DFT results

We ran r²SCAN on Pu$_{3}$MgAu$_{4}$ in Pmmm, #47 and found that its net spin moment is 0.00 Bohr magnetons per atom.

We ran r²SCAN on CaMg$_{5}$Zn$_{2}$ in Immm, #71 and found that its density of states at the Fermi level is 0.38 per eV per atom.

When BaFe2Ga3 in Cmcm is calculated with r²SCAN, the worst-axis resistivity scaling figure of merit ρ$_{0}$ × λ is 52.7 ×10⁻¹⁶ Ω m².

When Ca$_{3}$YTi$_{4}$O$_{12}$ in Pm, #6 is calculated with r2SCAN+U, the shear modulus G is 96.6 GPa, the modulus of elasticity in tension is 247 GPa, the Poisson's ratio is 0.28, the density ρ is 4.38 g cm⁻³, the B is 188 GPa and the universal anisotropy index A^U is 0.06.

When K$_{2}$PdBr$_{2}$Cl$_{2}$ in Cmmm, #65 is calculated with r2SCAN with spin–orbit coupling, the spin-orbit-induced spin splitting in the valence band is 0.00 meV, the k-linear spin-splitting coefficient of the valence band is 0.00 eV Å, the CB spin splitting is 0.00 meV and the CB spin-splitting coefficient α is 0.00 eV Å.

We ran r²SCAN on ScRu2Ga in P4/mmm and found that its zz component of the Sc electric-field-gradient tensor in its principal axis system is 0.58 ×10²¹ V/m², its η$_{Q}$(Sc) is 0.00, its modulus of the scandium nuclear quadrupole coupling e²Qq/h is 3.08 MHz, its highest zero-field quadrupole resonance frequency of the Sc nuclei is 0.661 MHz, its zz component of the Ru electric-field-gradient tensor in its principal axis system is -3.87 ×10²¹ V/m² and its η$_{Q}$(Ru) is 0.02.

When MnCoB in Pmma, #51 is calculated with r²SCAN, the B$_{0}$ is 236 GPa.

When TiVGe in I4/mmm is calculated with r²SCAN, the Fermi-level DOS projected onto Ti 3d orbitals (per eV per Ti atom) is 0.61, the Fermi-level DOS projected onto V 3d orbitals (per eV per V atom) is 0.56, the Fermi-level DOS projected onto Ge 4s orbitals (per eV per Ge atom) is 0.003 and the Fermi-level DOS projected onto Ge 4p orbitals (per eV per Ge atom) is 0.089.